Simulation summary

DFT (r2SCAN) run on Ba2MgB2S6 (C2/m), (100) surface, 9.9 Å film finished: surface energy = 0.46 J/m2
SevenNet-l3i5 (machine-learned potential) run on Y4NiPd3As4 (yttrium nickel palladium arsenide) (Pm) finished: formation energy = -1.16 eV/atom
DFT-PBEsol run on V2WB6 (vanadium tungsten boride) (P6/mmm), Ti_V, site fraction 1/6 finished: substitution energy = -1.16 eV
hybrid DFT (HSE06) run on NaBa3TaO6 (R-3c), Hf substituting for Ta, 1 in 4 finished: theoretical widest gap near the Fermi level = 4.793 eV, theoretical gap between filled and empty levels = 0.000 eV, net spin moment of the cell = 1 μB, largest spin moment on one atom = 0.136 μB
EAM (force field) run on intermetallic WCuAl (P3_112) finished: elastic constant C44 = 30.93 GPa, Poisson's ratio (Hill average) = 0.383, longitudinal speed of sound in a polycrystal = 4.106 km/s, transverse speed of sound in a polycrystal = 1.787 km/s, elastic Debye temperature = 240.8 K
DFT (r2SCAN) run on intermetallic Pt2CuGa (I4/mmm), (100) surface plane, 4.0 Å slab finished: work function = 5.04 eV
hybrid DFT (HSE06) run on Cs2Bi2O5 (cesium bismuth oxide) (P1), N_O (site 5 of 5), 10% N substitution (remark: doubtful: the run may have ended in a false, metastable or unconverged electronic or spin state) finished: theoretical gap between filled and empty levels = 0.000 eV, net spin moment of the cell = 0.000 μB, largest spin moment on one atom = 0.000 μB
r2SCAN+rVV10 run on VPd5As (P4/mmm), neutral Pd vacancy (12-fold site), 28-atom cell finished: density of states within about 0.4 eV of the Fermi level = 0.550 states/eV per atom, spin polarisation near the Fermi level = 50.87 %, largest spin moment on one atom = 1.954 μB
DFT (r2SCAN) run on intermetallic RhPd8 (I4/mmm) finished: lattice constant a = 8.265 Å, lattice constant c = 3.895 Å, density = 11.91 g/cm³, mean distance to the nearest neighbour = 2.738 Å, shortest distance between two atoms = 2.734 Å
DFT (r2SCAN) run on intermetallic IrPt2Sn4 (R-3m) finished: density of states within about 0.2 eV of the Fermi level = 0.325 states/eV per atom
r2SCAN+D3(BJ) run on Ga6Te4SeS (Cm) finished: volume = 28.2 Å³/atom
BEEF-vdW run on intermetallic Ca2Pt4ZnSn3 (C222), Cd_Sn (4-fold site), site fraction 1/9 (remark: doubtful: it includes the strain energy of another functional's geometry) finished: substitution energy = 0.58 eV
r2SCAN+rVV10 run on MoSnS4 (molybdenum tin sulfide) (Pmmn) finished: lattice constant a = 3.372 Å, lattice constant b = 11.91 Å, lattice constant c = 6.174 Å, density = 4.592 g/cm³, mean distance to the nearest neighbour = 2.453 Å, mean distance from S to its 2 nearest neighbours = 2.470 Å
MS-B86bl run on Cr3Si-type Nb3Si finished: density of states within about 0.4 eV of the Fermi level = 1.067 states/eV per atom
DFT-PBEsol run on intermetallic CrCo2 (Cmcm), (010) surface plane, 6.4 Å slab finished: surface energy = 3.46 J/m2
vdW-DF3-opt2 run on intermetallic TiNbMo14 (Cmmm) finished: density of states within about 0.4 eV of the Fermi level = 0.583 states/eV per atom
DFT (LDA) run on Nb2Ti3C5 (niobium titanium carbide) (C2/m), (100) surface plane, 8.9 Å slab (remark: doubtful: it includes the strain energy of another functional's geometry) finished: surface energy = 4.22 J/m2
WC run on RbKCaH4 (I4mm), neutral Ca vacancy, 35-atom cell finished: net spin moment of the cell = 2 μB, largest spin moment on one atom = 0.196 μB
r2SCAN+SOC run on intermetallic NbPt8 (I4/mmm), (001) surface plane, 3.9 Å slab finished: density of states within about 0.2 eV of the Fermi level = 0.819 states/eV per atom
HSE12 run on Ti4MoC4N (R-3m), O_N, site fraction 1/4 finished: density of states within about 0.4 eV of the Fermi level = 0.253 states/eV per atom
WC run on intermetallic AuAg4 (I4/m), (110) surface plane, 13.6 Å slab (remark: doubtful: it includes the strain energy of another functional's geometry) finished: surface energy = 1.28 J/m2
DFT-PBEsol run on intermetallic Pt7Zn2 (P-31m) finished: bulk modulus = 252 GPa
PBEsol+DMFT run on ScMnCo2C (scandium manganese cobalt carbide) (P2/m) finished: largest lasting moment of a d shell in the paramagnet = 1.265 μB, largest instantaneous moment of a d shell = 2.190 μB
DFT (r2SCAN) run on Sc5ZrN6 (C2/m), C substituting for N (site 2 of 2), 1 in 18 finished: substitution energy = 2.76 eV
PBEsol+DMFT run on TiTe3 (titanium telluride) (P2_1/m) finished: largest lasting moment of a d shell in the paramagnet = 0.038 μB, largest instantaneous moment of a d shell = 1.584 μB, mass enhancement of the quasiparticles = 1.069
r2SCAN+rVV10 run on ilmenite-type ZnSiO3 (R-3), Co substituting for Si, 1 in 14 (remark: doubtful: the run may have ended in a false, metastable or unconverged electronic or spin state) finished: net spin moment of the cell = 5 μB, largest spin moment on one atom = 3.193 μB
r2SCAN+rVV10 run on ZrMnGe2 (zirconium manganese germanide) (P4/nmm) finished: net magnetic moment = 0.61 μB/atom
rev-vdW-DF2 run on In6P4AsSb (P3m1), neutral Sb_In (site 5 of 6), pure-element reservoirs, 36-atom supercell (remark: doubtful: it includes the strain energy of another functional's geometry) finished: formation energy = 1.73 eV
DFT (r2SCAN) run on In2TeMoO8 (Cmmm) finished: volume = 12.3 Å³/atom
rev-vdW-DF2 run on Ca2Ag2Te2ICl (C2/m) finished: volume = 30.0 Å³/atom
HSE06+D3(BJ) run on Zr2SeTe2S (Cm) finished: theoretical band gap = 0.42 eV
DFT (r2SCAN) run on MgZrCo4 (F-43m) finished: density of states within about 0.4 eV of the Fermi level = 0.906 states/eV per atom, spin polarisation near the Fermi level = -48.40 %, largest spin moment on one atom = 1.638 μB